First-principles data

Formula, Space group, Method, ΔEf [eV per atom]
V₄CrIr₅, P4/mmm, PET-OMat-S (machine-learned potential), -0.44